| Compound | Symmetry | Case | Theory | Result | expt. |
|---|---|---|---|---|---|
| ordered Al0.5In0.5P0.25As0.5Sb0.25 | Pmm2 | - | revPBE+D3(BJ) | computed largest eigenvalue gap in the neighborhood of the Fermi level 0.450 eV; computed ε(lowest unoccupied) − ε(highest occupied) 0.450 eV | - |
| CdHgTe3Zn(0 1 0) slab | Imm2 | film 9.2 angstroms in thickness | GGA-PBE | avg. NN distance r_NN 2.731 Å; film thickness (nucleus to nucleus) 7.393 Å; min. internuclear distance 2.623 Å | - |
| Al2Cu | C2/m | (100) surface, 6.7 Å film | GGA-PBE | E_surf 0.86 J m-2 | - |
| alpha-Ti | P63/mmc | (0001) surface, 6.9 Å film | GGA-PBE | work function Φ 4.41 eV | work function 4.45 eV (hcp, (0001) face) |
| AgInS2 | P3m1 | - | GGA-PBEsol | lattice parameter along the a axis 4.089 Å; length of lattice vector c 6.661 Å | - |
| TiTaAl6 | Cmmm | - | r²SCAN | DOS near E_F (about ±0.4 eV) 0.291 states/eV per atom | - |
| ZrTaVSi6 | P2 | - | GGA-PBE | atomic volume 14.8 Å^3/atom | - |
| CoFe2Ni | P4/mmm | - | GGA-PBE | single-crystal elastic constant C44 104.4 GPa; maximum atom-resolved spin moment 2.760 μB | - |